First-principles data

crystal, space group, system, functional, remark, result, measured
rock-salt BaS, Fm-3m, "+2% uniaxial strain along [110], other dimensions held", DFT-PBEsol, -, min. optical phonon freq. at Γ (imag. as negative) 134.2 cm-1, -
Sn₂Cu₃Ni₃, Pm, -, DFT-PBE, -, ΔH_f -0.08 eV/atom, -
SnPbO₂, -, "two-dimensional (2D) nanosheet, +1.5% uniaxial strain along a shortest lattice vector, other dimensions held", DFT (LDA), doubtful, E_vac − E_CBM 3.16 eV, -
PtSSe, P3m1, -, DFT (LDA), -, average volume per atom 18.1 Å^3/atom, -
Al₄Au₄ZrBa, P4mm, -, DFT-r2SCAN, -, N(E) within ~0.2 eV of E_F 0.472 states/eV per atom, -
Co₃ZnC, Pm3̄m, -, DFT (LDA), -, average volume per atom 9.7 Å^3/atom, -
Ni₅Fe₂, C2/m, -, MEAM (force field), -, Voigt–Reuss–Hill shear modulus 78.59 GPa; isotropic Young's modulus in the Voigt–Reuss–Hill (VRH) scheme 205.8 GPa; Voigt-Reuss-Hill Poisson ratio ν_VRH 0.309; longitudinal sound speed in the polycrystalline material 5.786 km s⁻¹; isotropic aggregate V_S 3.039 km s⁻¹; θ_D from elastic constants 451.0 K, -
ZrNb₄C₂N₃, P6̄m2, on the lattice of Nb4VC2N3, DFT-PBEsol, -, N(E) within ~0.2 eV of E_F 0.482 states/eV per atom, -
Zr₂SiN₄, Imma, -, DFT-PBE, -, calculated E_g 0.77 eV, -
WZrS₄, Pc, -, GFN1-xTB (tight binding), -, N(E) within ~0.4 eV of E_F 0.815 states/eV per atom; Voigt–Reuss–Hill shear modulus 30.77 GPa; isotropic Young's modulus in the Voigt–Reuss–Hill (VRH) scheme 79.88 GPa; Voigt-Reuss-Hill Poisson ratio ν_VRH 0.298; longitudinal sound speed in the polycrystalline material 4.304 km s⁻¹; isotropic aggregate V_S 2.308 km s⁻¹, -
PtS₂, P3̄m1, +1% uniaxial strain along [1-100], PBE+D3(BJ), -, mean ε_trans -0.408 %, -
Al₂PAs, R3m, -1.5% uniaxial strain along [0001], DFT-PBE, -, min. optical phonon freq. at Γ (imag. as negative) 87.94 cm-1; average high-frequency dielectric constant 8.761; mean long-wavelength refractive index 2.960; birefringence n_∥ − n_⊥ relative to the optic axis -0.024, -
PtLi₃, Fm3̄m, -, DFT-PBEsol, doubtful, average volume per atom 13.5 Å^3/atom, -
Ga₂Zn₂Au, Ccc2, -1.5% biaxial strain in the (010) plane, MACE-MPA-0 (machine-learned potential), doubtful: it relaxed to a cell whose proportions differ from the given one's by over 8%, average volume per atom 18.0 Å^3/atom, -
SnO₂, P3₁21, -, DFT (LDA), without LO-TO splitting, highest Γ-point phonon frequency 740 cm-1, "SnO2 (rutile, P42/mnm): highest zone-centre phonon 777 cm⁻¹ (single crystal, B2g mode)"
CaCuP, P63/mmc, +1% biaxial strain in the (0001) plane, SevenNet-0 (machine-learned potential), -, average volume per atom 18.8 Å^3/atom, -